PBEsol run on ZrNb4C4 (I4/m, No. 87), on the lattice of Hf4ZrC4 finished: N(E) within ~0.2 eV of E_F = 0.464 states/eV per atom
rMS-RPBEl run on NiAgS2 (P6_3/mmc, No. 194), +2.25% biaxial strain in the (0001) plane finished: N(E) within ~0.2 eV of E_F = 0.708 states/eV per atom, energy relative to the unstrained structure = 6.401 meV per atom, avg. in-plane stress (+ = tension) = 2.704 GPa
PBEsol run on CuZn3O (Pm-3m, No. 221), on the lattice of Ni3CuO finished: N(E) within ~0.2 eV of E_F = 0.229 states/eV per atom, G_VRH = 61.36 GPa, Young's modulus E in the Hill approximation = 173.0 GPa, elastic tensor component C11 = 445.6 GPa, elastic tensor component C12 = 256.4 GPa, elastic tensor component C44 = 45.60 GPa
OFR2 run on Pd5Co (R32, No. 155) finished: N(E) within ~0.2 eV of E_F = 1.252 states/eV per atom, electron spin polarization in an energy window around E_F = -53.27 %, maximum local spin moment = 2.253 Bohr magnetons